Computed values

When substitutional Zn on Si sites at the (011) twin boundary of MnP-type NiSi (solute swapped for a Si atom 0.9 Å from the plane of the boundary, one per 0.66 nm² of boundary area) is calculated with DFT-r2SCAN (remark: not checked against measurements), the solute segregation energy, referenced to a substitutional site in bulk NiSi (negative values favour segregation) is 0.09 eV.

We ran r2SCAN+rVV10 on Al substituting for Si at the coincidence interface of Pnma NiSi(010) with two sheets of graphene (substituting for Si 1.6 Å from the interface plane, one solute atom per 1.13 nm², matched at 4:21 surface cells, rotated by 12.6°, graphene strained by 2.4% and 1%) (remark: not checked against measurements; an idealized interface, with no sites tried inside the graphene) and found that its solute segregation energy, referenced to a substitutional site in bulk NiSi (negative values favour segregation) is -0.36 eV.